According to HSEsol, intermetallic Ti5Co2 (C2/c, No. 15) (pressure: 15 GPa) (remark: doubtful: the average over energy may be far from the value at the Fermi level itself, and can even change the other way) has a DOS within ~0.4 eV of EF of 0.424 states/eV per atom.

According to rev-vdW-DF2, Hf1 Se2 Sn1 Te2 (Pm, No. 6) ((001)-plane biaxial strain: -2%) has a DOS within ~0.4 eV of EF of 0.332 states/eV per atom, a strain energy Es of 7.098 meV/atom and a direction-averaged in-plane stress σip (positive for tension) of -1.957 GPa.

At the DFT (LDA) level, Co3GeTe4 (I-42m) (spins ferromagnetic) shows a DOS within ~0.4 eV of EF of 1.201 states/eV per atom, a spin polarization around the Fermi energy of -57.91 % and a largest on-site spin moment of 1.741 Bohr magnetons.

According to DFT (PBEsol), Pt3In2 (P63/mmc) (-3% uniaxial strain along [1-100], other dimensions held) (remark: doubtful) has a DOS within ~0.4 eV of EF of 0.210 states/eV per atom.